We ran r²SCAN on YHfAg4 [P4/mmm, #123] and found that its nearest-neighbour Hf–Ag distance is 2.90 Å, its NN Ag–Ag separation is 2.91 Å and its nearest-neighbour Y–Ag distance is 3.04 Å.
We ran r2SCAN+rVV10 on C6H8CoO4 [P2/c, #13] and found that its nearest-neighbour H–C distance is 1.09 Å, its nearest-neighbour C–O distance is 1.26 Å and its nearest-neighbour Co–O distance is 1.94 Å.
We ran r2SCAN+rVV10 on Na4Ac3SbS8 [R-3m] and found that its nearest-neighbour Sb–S distance is 2.82 Å, its nearest-neighbour Ac–S distance is 2.95 Å and its nearest-neighbour Na–S distance is 2.95 Å.
When Cs2MoO2S2 [C2/c] is calculated with r2SCAN+rVV10, the nearest-neighbour Mo–O distance is 1.75 Å, the nearest-neighbour Mo–S distance is 2.22 Å and the nearest-neighbour Cs–O distance is 3.00 Å.
When Ca2GaAl3 [Pmm2] is calculated with r²SCAN, the nearest-neighbour Ga–Al distance is 2.58 Å, the NN Al–Al separation is 2.60 Å, the nearest-neighbour Ca–Al distance is 3.21 Å and the nearest-neighbour Ca–Ga distance is 3.22 Å.
When Y6BiSb3As2 [C2/m, #12] is calculated with r2SCAN+rVV10, the nearest-neighbour Y–As distance is 2.93 Å, the nearest-neighbour Y–Sb distance is 3.01 Å and the nearest-neighbour Y–Bi distance is 3.07 Å.
When YCoP [I41md] is calculated with r²SCAN, the nearest-neighbour Co–P distance is 2.23 Å and the nearest-neighbour Y–Co distance is 2.90 Å.
When In4SbS8 [Cm] is calculated with r2SCAN+rVV10, the nearest-neighbour In–S distance is 2.38 Å and the nearest-neighbour Sb–S distance is 2.38 Å.